[HSE] Al3InP4 in P-43m, Ge_In, alloy with ordered site occupancies (remark: this method missed its lab check on levels): FWHM at 300 K of the luminescence from hole capture by a centre of charge 0 = 0.28 eV